[HSE06] 3C-SiC (space group F-43m), vacancy of C, in its lowest form at each charge (remark: not checked against measurements): ΔE_f (q = 0) at a hydrostatic volume change ΔV/V_0 = -1.5% = -55 meV, ΔE_f (q = 0) at a hydrostatic volume change ΔV/V_0 = +1.5% = 44 meV, change in defect formation energy at -2% biaxial strain in the (001) plane, most favorable orientation, charge state 0 = -677 meV, change in defect formation energy at +2% biaxial strain in the (001) plane, most favorable orientation, charge state 0 = -182 meV, formation energy at -1% strain under [110] uniaxial stress relative to the unstrained crystal, charge state 0, energetically most favourable orientation = -168 meV, formation energy at +1% strain under [110] uniaxial stress relative to the unstrained crystal, charge state 0, energetically most favourable orientation = -51 meV
[r2SCAN+rVV10//rev-vdW-DF2] NbSi2 (niobium silicide) (space group P6_422), (10-12) slab, outer planes as cut: Nb/Nb/Si/Si at depths of 0.0/0.4/0.5/0.8 Å (remark: not checked against measurements): surface energy per unit area (at mid-range chemical potentials) = 3.1 J/m2
[rev-vdW-DF2] sublimation Al2(NEt2)2(tBu)2Cl2(s) → Al2(NEt2)2(tBu)2Cl2(g), molecular lattice, sp. gr. P-1, primitive-cell Z = 1, hypothetical packing borrowed from the Ga congener (remark: this method missed its lab check on differences between like compounds; probably too high, as the crystal has no thermal expansion or disorder): S_gas − S_solid at 298 K and 1 bar = 235 J/(mol K)
[r2SCAN + spin-orbit coupling] Mo3Te4 (molybdenum telluride) (space group R-3), DFT-r2SCAN optimised crystal structure (remark: its Fermi surface is small, so slight doping could change this greatly): areal ballistic conductance for transport normal to the (0001) plane = 0.0374 ×10¹⁵ S/m², areal ballistic conductance for transport normal to the (10-10) plane = 0.0524 ×10¹⁵ S/m², areal ballistic conductance for transport normal to the (11-20) plane = 0.0518 ×10¹⁵ S/m², areal ballistic conductance for transport normal to the (10-11) plane = 0.0472 ×10¹⁵ S/m²
[r2SCAN+rVV10] bare (0001) face of ruthenium, MoO2Cl2 adsorbed on a full inhibitor layer of butanethiol (bound by BuSH → C4H9S* + ½ H2; 5.7 per nm²), 1.57 nm² surface unit cell (remark: it binds more strongly between the inhibitors): d(O_mol···H_inh), shortest = 2.59 Å, height of the precursor's Mo relative to the undisturbed layer's topmost non-H atom = 2.3 Å, q_Bader of the adsorbed molecule = -0.40 e
[r2SCAN+rVV10 on rescaled r2SCAN geometries] Zr (space group P6_3/mmc), N(i) center, most favorable site, N 6-fold coordinated to Zr, μ_N referenced to NH3 consumed and H2 formed (remark: the same calculation in r2SCAN missed its lab check on heats of solution): solution energy without ZPE correction = -3.29 eV, E_sol incl. r2SCAN ZPE = -3.72 eV
[LAK ΔSCF on r2SCAN geometries] amorphous InGaZnO4 of low density (5.53 g/cm³), O atom (of a hydroxyl; neighbours Zn at 2.05 Å (which has 5 O), In at 2.22 Å (6 O), In at 2.25 Å (6 O); H at 0.967 Å; 0.97 Å from the defect) at interstitial H (charge +1; as a hydroxyl; nearest metals Zn at 2.6 Å, In at 2.7 Å, In at 2.8 Å, Ga at 3.2 Å and Ga at 3.2 Å) (remark: a learned potential made the glass; includes a lasting rearrangement of the glass; without the cell's charged background, about 0.2 eV higher per unit of positive charge): oxygen 1s core-level binding energy minus its mean value in the film without defects = 1.50 eV
[r2SCAN+rVV10] a-Si2N2O, one Ne atom, site of lowest insertion energy in one supercell, nearest atom of the unperturbed glass 2.74 Å from its center, tightest contact Ne–O 2.76 Å, thermal motion neglected (remark: a learned potential made the glass): highest harmonic normal-mode frequency of the gas species with the glass network fixed = 120 cm-1, 2nd highest harmonic frequency of the guest (host atoms fixed) = 110 cm-1, harmonic vibrational frequency of the guest's 3rd highest mode with the glass atoms frozen = 80 cm-1
[r2SCAN+rVV10] wurtzite AlN with Mg on 16.7% of the cation sites and Zr on 16.7% of the cation sites, (0001) film at -1% biaxial strain, one quasi-random Al32Mg8Zr8N48 cell, single domain (remark: not checked against measurements): piezoelectric stress coefficient e33 = 2.07 C/m², piezoelectric stress coefficient e31 = -0.73 C/m², piezoelectric stress coefficient e15 = -0.39 C/m², e31,f = -1.71 C/m²
[transition-state theory on ωB97M-V//r2SCAN+rVV10] amorphous SiO2 film surface with an areal OH density of 4.1/nm², reaction [C2H3O2]* + Ru(tmm)(CO)3 → [C2H3O2]Ru(tmm)(CO)2* + CO (Ru(tmm)(CO)3 = tricarbonyl(trimethylenemethane)ruthenium) at a full inhibitor layer of acetic acid (bound by AcOH + OH* → C2H3O2* + H2O; 3.4 per nm²), less one molecule per cell,, 1.45 nm² periodic slab, gas held at 10 Pa (remark: not checked against measurements; an unconfirmed saddle; one patch of a glass that a learned potential made; the slab has a lower form; with estimated vibrations): log10 of net reaction events per site per second at 150 °C, disregarding competing reactions = -15.2, log10 of net reaction events per site per second at 250 °C, disregarding competing reactions = -12.5, log10 of net reaction events per site per second at 350 °C, disregarding competing reactions = -10.7
[r2SCAN+rVV10] H2S adsorbed on bare GaAs(110), coverage 0.74 per nm², intact: shortest bond from adsorbate S to surface Ga = 2.51 Å, largest change in S-H bond length on adsorption = 0.029 Å
[TASK on r2SCAN+rVV10 geometries] short-circuited TiN(111)/Al0.67Sc0.33N(0001)/TiN(111) capacitor with a wurtzite film and Ti-terminated electrodes, 8 cation planes thick, ordered alloy with zigzag chains of the rarer cation, rock-salt TiN strained to fit the film, single domain, with 1/3 N added for each outermost cation at its top interface, at the top electrode (remark: the same calculation in r2SCAN+rVV10 missed its lab check; the electrode is strained by up to 5.6%; an interface reacted; carriers spilled into the film in r2SCAN+rVV10, so barriers and fields reflect a pinned band edge, not the interface; includes any change in the interface's bonding): electron barrier change ΔΦ_n upon polarization switching (away from the electrode minus toward it) = -2.24 eV
[LAK with a full core hole on r2SCAN geometries] amorphous 1:1:2 indium-gallium-zinc oxide, O atom (neighbours Ga at 1.81 Å (which has 4 O), In at 2.04 Å (5 O), In at 2.17 Å (6 O)), defect-free cell from quench 4, reconstructed into a lower-energy geometry, 1 eV spectral smearing, energy scale anchored to the experimental peak of ZnO (remark: such values missed their lab check; a learned potential made the glass): O K-edge absorption onset at a cross section of 0.25 Mb = 532.06 eV, absorption-weighted mean photon energy ⟨E⟩ at the O K edge from 528 to 548 eV = 538.43 eV, O K-edge XAS peak position (1st of 3 peaks) = 534.9 eV, energy of the 2nd of 3 peaks in the O K-edge XANES = 538.0 eV, energy of the 3rd of 3 peaks in the O K-edge XAS spectrum = 540.0 eV
[HSE06 (partly with r2SCAN force constants) + T-matrix and Boltzmann transport] GaN (gallium nitride), H(i) center, q = +1, defect density 1×10²⁰ cm⁻³, without phonon-carrier scattering, orientational average (remark: the same calculation in r2SCAN missed its lab check on dopants that give free carriers; the defect's scattering is probably a little low; rough, as an atom is too loosely held to be harmonic): κ_lat at 300 K with defect-induced IFC changes alone (defect mass set to zero) = 101 W/m·K
[r2SCAN ΔSCF] amorphous In-Ga-Zn oxide (In:Ga:Zn = 3:1:2), In atom (neighbours O at 2.03, 2.14, 2.15, 2.15 and 2.35 Å; nearest metal Zn at 3.01 Å; 2.36 Å from the defect) at an O vacancy (charge +2; the missing O was bonded to 3 In and 1 Zn; nearest metals In at 2.4 Å, In at 2.4 Å, In at 2.4 Å, Zn at 2.9 Å and In at 3.2 Å) (remark: not checked against measurements; a learned potential made the glass; without the cell's charged background, about 0.2 eV higher per unit of positive charge): indium 3d core-level binding energy minus its mean value in the film without defects = 0.44 eV
[rev-vdW-DF2] Cu(111) (clean surface), ordered monolayer of the thiol C11H22S (R-SH → RS* + ½ H2, R = undec-10-enyl), surface density 5.21 molecules per nm², 2 in each cell (remark: not checked against measurements): bare-surface work function Φ_0 = 5.07 eV
[PBEsol + Boltzmann transport with a constant mean free path] Ba2Cu3P4 (barium copper phosphide) (space group Ibam), r2SCAN-relaxed structure, c < a < b (remark: the same calculation in r2SCAN missed its lab check): normal Hall coefficient at 295 K (low field along a, negative for n-type conduction) = 9.10 ×10⁻¹⁰ m³/C, low-field ordinary Hall constant at 295 K for a field applied along the b direction (positive if hole-like) = 8.34 ×10⁻¹⁰ m³/C, ordinary Hall resistivity per unit field ρ_H/B at 295 K for weak B along c (negative for electron-like conduction) = 10.5 ×10⁻¹⁰ m³/C, orientationally averaged weak-field ordinary Hall coefficient at 295 K = 9.32 ×10⁻¹⁰ m³/C
[transition-state theory on RPBE//r2SCAN+rVV10] β-Si3N4(0001) with 6.0 NH2 and 6.0 NH per nm², reaction N-Hf(NH2)2(NMe2)* + NH3 → N-Hf(NH2)3* + HNMe2 (co-reactant's ligand exchange; following N-H* + Hf(NMe2)4 → N-Hf(NMe2)3* + HNMe2 and then N-Hf(NMe2)3* + NH3 → N-Hf(NH2)(NMe2)2* + HNMe2 and then N-Hf(NH2)(NMe2)2* + NH3 → N-Hf(NH2)2(NMe2)* + HNMe2; the grafted Hf is bonded to one N, one NH and one NH2 of the surface), 1.50 nm² cell (remark: r2SCAN+rVV10 missed its lab check on barriers; the products lie above the transition state): log10 of the rate in s⁻¹ per unoccupied site for gas-phase reactant at 1 Torr crossing the barrier at 100 °C = -1.5, log10 of the rate in s⁻¹ per unoccupied site for gas-phase reactant at 1 Torr crossing the barrier at 200 °C = -0.7, log10 of the rate in s⁻¹ per unoccupied site for gas-phase reactant at 1 Torr crossing the barrier at 300 °C = -0.2, log10 of the rate in s⁻¹ per unoccupied site for gas-phase reactant at 1 Torr crossing the barrier at 400 °C = 0.1, log10 k_ads→TS (k in s⁻¹) at 100 °C = 4.8, log10 k_ads→TS (k in s⁻¹) at 200 °C = 6.5
[HSEsol] rutile SnO2 (space group P4_2/mnm), Ga(Sn) center, lowest-energy configuration for each charge state (remark: the supercell may bias an open shell's anisotropy; not checked against measurements): minimum principal component of the elastic dipole tensor for q = 0 (positive = expansive) = -9.7 eV, middle principal value of the elastic dipole tensor P_ij at q = 0 (positive = expands the crystal) = -6.9 eV, largest eigenvalue of the defect force-dipole tensor at charge 0 (positive when the defect expands the lattice) = 1.5 eV
[r²SCAN] amorphous 10:1:1 indium-gallium-zinc oxide, O atom (bonded to 4 In at 2.15 to 2.63 Å), pristine structure from quench run 2 (remark: such values missed their lab check; a learned potential made the glass): oxygen-17 quadrupolar coupling C_Q = 0.78 MHz, quadrupole asymmetry parameter η = 0.28
[rev-vdW-DF2] CO* on Ni/Si-terminated NiSi(111), 1.16 nm² surface supercell (remark: the surface itself rearranges; at best metastable in rev-vdW-DF2; a forced packing, past saturation): work function Φ at 12.1 nm⁻² = 5.74 eV, mean atoms-in-molecules (Bader) net charge per adsorbate at 12.1 per square nanometre = -0.60 e
[ωB97X-D3(BJ)] gaseous Hf(OH)3, name: trihydroxohafnium: center-to-ligand Hf-O separation = 1.932 Å, θ_O-Hf-O = 120 degrees
[PBEsol] MoSi2 (molybdenum silicide), (1 1 -1) surface, C11b structure, unreconstructed, vicinal to (110), lowest-energy edge termination in PBEsol at midway chemical potentials, whose least coordinated atom is Si with 5 neighbours, with 1 more Si atom per period than the crystal and its terraces would have (remark: not checked against measurements): vacuum work function = 4.4 eV
[r2SCAN molecular dynamics] initially clean Si(100)-p(2×2) (asymmetric dimers) with 6.8 Cl/nm² added, recoil ejection of SiCl from the surface, 9.526 eV center-of-mass recoil of SiCl along the outward normal, with its Si atom 1.94 Å below the highest atom and 3 Si-Si bonds to the substrate, cell area 1.18 nm², T = 0 K, one trajectory: change in potential energy ΔU at t = 9.72 fs = 0.94 eV, change in potential energy ΔU at t = 20.2 fs = 2.77 eV, change in potential energy ΔU at t = 33.85 fs = 4.80 eV, change in potential energy ΔU at t = 50.62 fs = 6.03 eV, change in potential energy ΔU at t = 69.29 fs = 6.54 eV, change in potential energy ΔU at t = 91.63 fs = 6.56 eV
[HISS] Si dangling bond with mixed back-bonding (two O, one Si) near SiO2-covered Si(110), 1.4 Å into the amorphous SiO2 from interface 1, total charge +1, reaction: Si-H → bare Si + H in a nearby bond (remark: one path at one site in one model; the same calculation in HSE06 missed its lab check): energy of the transition state relative to the neutral passivated site alone and a hole at the valence edge of Si = 2.81 eV, energy of the final state relative to the neutral passivated site alone and a hole at the valence edge of Si = 2.15 eV
[r²SCAN] amorphous oxide of Ga and Zn in the atomic ratio 2:1, Ga atom (bonded to 4 O; 3.53 Å from the defect) at an O vacancy holding two H (charge +2; as one H on metal and a hydroxyl; the missing O was bonded to 3 Ga; nearest metals Ga at 1.6 Å, Ga at 2.0 Å, Ga at 2.3 Å, Zn at 3.1 Å and Ga at 3.2 Å) (remark: not checked against measurements; a learned potential made the glass; without the cell's charged background, about 0.2 eV higher per unit of positive charge; with the core hole its sign may differ): initial-state gallium 1s core-electron binding energy minus its mean value in the film without defects = 0.18 eV, defect-induced initial-state shift in the Ga 1s binding energy of the same atom = 0.11 eV
[B3LYP-D4/C-PCM] second intermediate in the aqueous cleavage of the Si-N bond of Si(OSiH3)(NH2)2-NHSiH3 (a cluster model of silicon oxynitride) by HF, 3 further explicit waters, etchant at 1 mol/L, associative path; at this point: adduct: Si-N bond distance (bond to the leaving group) = 1.809 Å, d(Si–F) of the new bond = 1.741 Å, angle between the newly bound group and the leaving group at the reaction center = 179 degrees
[LC-ωPBE-D3(BJ)/SMD//B3LYP-D4] the aqueous cleavage of the Si-O bond of Si(OH)3-OSiH3 (a cluster model of SiO2) by acid hydrolysis with H3O⁺, 1 further explicit water, etchant at 1 mol/L, associative path (remark: this method missed its lab check; with so few waters the separated reactants lie too high, so the etchant seems too reactive): free energy of the pre-reaction complex with respect to the isolated reactants at 25 °C = 24.2 kJ mol⁻¹, G(adduct intermediate) − G(separated reactants) at 25 °C = 77.6 kJ mol⁻¹, relative free energy of the product complex (PC) at 25 °C, with the sum of the isolated reactants set to zero = 51.2 kJ mol⁻¹
[ωB97M-V//ωB97X-D3(BJ)] gas-phase ligand-exchange reaction MoCl5 + SiH3N(CH3)2 → Mo(N(CH3)2)Cl4 + SiH3Cl (remark: not checked against measurements): H(products) − H(reactants) at 298 K = -83.2 kJ mol⁻¹, ΔG of reaction at 100 °C and 1 bar = -81.5 kJ mol⁻¹, ΔG of reaction at 200 °C and 1 bar = -80.2 kJ mol⁻¹, ΔG of reaction at 300 °C and 1 bar = -78.9 kJ mol⁻¹, ΔG of reaction at 400 °C and 1 bar = -77.5 kJ mol⁻¹
[r2SCAN+rVV10] B-site oxygen with a neighboring hydrogen adatom in a substrate-free single layer of h-BN (remark: the same atoms are lower as another defect; such values missed their lab check): donor level (+/0) above E_v = -0.52 eV, absolute (+1/0) transition level (vacuum level = 0) = -6.56 eV, acceptor level (0/−) above E_v = 3.47 eV, absolute (0/-1) transition level (vacuum level = 0) = -2.57 eV
[r2SCAN+rVV10] one Pd atom on free-standing pristine monolayer 1T-HfSe2, where it lands, in a periodic sheet of 48 atoms: E_HOMO − E_vac (atom side) = -5.64 eV, E_LUMO vs. vacuum level on the side with the atom = -4.86 eV
[rev-vdW-DF2//r2SCAN+rVV10] bare monoclinic ZrO2(001) slab, etch step HBr(g) → Br (on 2 Zr) + H (on 1 O) (HBr splitting its H-Br bond, starting over Zr and O), 1.07 nm² supercell (remark: not checked against measurements; other bonds change too; the surface is metastable, as it has a lower form): energy of the same dissociation (from the separated reactants to its lowest product found, which may be bonded otherwise than in the equation) = -2.47 eV